Relaxed structures from a DFT study of SiH3CH3 adsorbed on Co/Si-terminated CoSi(100) precovered with 0.6 iPr-dad per nm²

They can include metastable forms and reference structures, such as a clean host or a free molecule. Learned potentials proposed many of the starting structures, and made any amorphous part.

A slab (C9Co64H22N2Si65), relaxed in rev-vdW-DF2 with the first 64 atoms held:
162
Lattice="12.4992 0 0 0 12.4992 0 0 0 30" pbc="T T F"
Co 0 2.219 6
Co 6.25 2.219 6
Co 3.125 5.344 6
Co 9.374 5.344 6
Co 0 8.469 6
Co 6.25 8.469 6
Co 3.125 11.594 6
Co 9.374 11.594 6
Si 0.983 0 6.055
Si 7.232 0 6.055
Si 4.107 3.125 6.055
Si 10.357 3.125 6.055
Si 0.983 6.25 6.055
Si 7.232 6.25 6.055
Si 4.107 9.374 6.055
Si 10.357 9.374 6.055
Si 4.687 0.58 6.874
Si 10.937 0.58 6.874
Co 2.468 1.562 6.929
Co 8.718 1.562 6.929
Si 1.562 3.704 6.874
Si 7.812 3.704 6.874
Co 5.593 4.687 6.929
Co 11.842 4.687 6.929
Si 4.687 6.829 6.874
Si 10.937 6.829 6.874
Co 2.468 7.812 6.929
Co 8.718 7.812 6.929
Si 1.562 9.954 6.874
Si 7.812 9.954 6.874
Co 5.593 10.937 6.929
Co 11.842 10.937 6.929
Co 4.687 2.468 8.21
Co 10.937 2.468 8.21
Co 1.562 5.593 8.21
Co 7.812 5.593 8.21
Co 4.687 8.718 8.21
Co 10.937 8.718 8.21
Co 1.562 11.842 8.21
Co 7.812 11.842 8.21
Si 0.58 1.562 8.264
Si 6.829 1.562 8.264
Si 3.704 4.687 8.264
Si 9.954 4.687 8.264
Si 0.58 7.812 8.264
Si 6.829 7.812 8.264
Si 3.704 10.937 8.264
Si 9.954 10.937 8.264
Co 5.344 0 9.139
Co 11.594 0 9.139
Si 3.125 0.983 9.084
Si 9.374 0.983 9.084
Co 2.219 3.125 9.139
Co 8.469 3.125 9.139
Si 0 4.107 9.084
Si 6.25 4.107 9.084
Co 5.344 6.25 9.139
Co 11.594 6.25 9.139
Si 3.125 7.232 9.084
Si 9.374 7.232 9.084
Co 2.219 9.374 9.139
Co 8.469 9.374 9.139
Si 0 10.357 9.084
Si 6.25 10.357 9.084
Co 0.01 2.226 10.426
Co 6.255 2.202 10.429
Co 9.385 5.337 10.425
Co 3.148 5.362 10.439
Co 0.006 8.459 10.416
Co 6.252 8.468 10.445
Co 3.126 11.591 10.414
Co 9.386 11.594 10.417
Si 0.977 0.018 10.475
Si 4.107 3.12 10.492
Si 10.356 3.129 10.494
Si 7.233 6.24 10.496
Si 0.996 6.253 10.492
Si 4.112 9.362 10.52
Si 10.359 9.376 10.484
Si 7.229 12.494 10.49
Si 4.692 0.562 11.32
Si 10.936 0.58 11.299
Co 2.478 1.548 11.307
Co 8.728 1.534 11.312
Si 1.571 3.703 11.31
Si 7.812 3.684 11.301
Co 5.611 4.649 11.303
Co 11.862 4.667 11.314
Si 4.718 6.833 11.312
Si 10.939 6.814 11.296
Co 8.739 7.775 11.3
Si 7.844 9.944 11.278
Si 1.547 9.961 11.288
Co 11.847 10.924 11.293
Co 2.502 7.812 11.376
Co 5.617 10.896 11.373
Co 4.717 2.468 12.617
Co 10.979 2.496 12.611
Co 1.614 5.621 12.619
Co 7.865 5.595 12.613
Co 10.982 8.746 12.598
Co 1.565 11.89 12.584
Co 7.858 11.862 12.603
Si 0.576 7.807 12.737
Si 3.645 10.981 12.672
Si 6.822 1.498 12.831
Si 0.606 1.566 12.849
Co 4.72 8.749 12.767
Si 9.995 10.941 12.845
Si 3.752 4.654 12.869
Si 9.987 4.664 12.86
Si 6.896 7.791 12.851
Co 2.205 3.088 13.429
Co 8.444 3.055 13.404
Co 5.367 6.186 13.389
Co 11.591 6.209 13.406
Co 8.522 9.316 13.376
Co 11.58 12.474 13.41
Si 9.469 0.945 13.47
Si 3.165 0.964 13.499
Si 6.337 4.046 13.467
Si 0.092 4.083 13.481
Si 3.232 7.085 13.518
Si 9.482 7.182 13.47
Co 2.18 9.376 13.47
Si 6.483 10.295 13.505
Si 0.061 10.355 13.463
Co 5.231 12.407 13.514
C 4.671 9.303 14.775
N 5.423 10.555 14.932
N 2.579 8.085 14.971
C 3.24 9.299 15.167
H 5.207 8.482 15.289
H 0.853 7 15.372
H 5.673 0.549 15.835
H 7.341 12.403 15.88
C 1.616 7.537 15.969
H 2.893 9.933 15.991
H 2.789 5.716 16.214
H 0.488 9.394 16.168
H 7.738 9.937 16.342
C 5.805 10.926 16.324
C 6.352 12.348 16.358
C 2.354 6.516 16.833
C 0.914 8.601 16.801
C 6.806 9.94 16.932
H 4.867 10.897 16.911
H 6.419 8.912 16.963
H 6.451 0.193 17.399
H 3.164 6.999 17.403
H 0.086 8.131 17.352
H 1.655 6.058 17.549
H 1.59 9.056 17.541
H 7.049 10.238 17.962
H 2.255 3.657 18.883
H 5.056 4.778 19.358
H 3.087 2.484 19.928
C 2.649 3.493 19.896
Si 3.931 4.792 20.341
H 3.324 6.156 20.334
H 1.805 3.519 20.599
H 4.492 4.535 21.701
